1. monoclinic LiInPu$_2$Cl$_8$ (lithium indium plutonium chloride) in No. 10: r2SCAN+rVV10 shifted to the HSE06 gap zero-frequency electronic refractive index 1.83, ion-clamped dielectric constant 3.37, refractive index at 589 nm 1.89, birefringence Δn at long wavelengths 0.067, birefringence (λ = 589 nm) 0.056, photon energy at which the direct absorption coefficient reaches 1 μm⁻¹ 2.54 eV
2. Sr3CoTaO7 in Fmm2: r2SCAN+U maximum integrated spin magnetization within an atomic sphere 2.91 Bohr magnetons
3. trigonal LaGeSbO$_6$ in No. 149: r2SCAN valence-band hole effective mass within the ab plane 3.4 m₀, c-axis hole effective mass 3.5 m₀
4. monoclinic Li$_2$PmErSe$_4$ (lithium promethium erbium selenide) in No. 10: r2SCAN atomic volume 23.6 A^3/atom